Computed values

Calculations on HfPtSi (F-43m) with PBEsol yield an energy of formation of -1.04 eV per atom.
With SCAN, we obtain for Pt2RhTa (P4/mmm) (remark: doubtful: it includes the strain energy of another functional's geometry) an energy of formation of -0.79 eV per atom.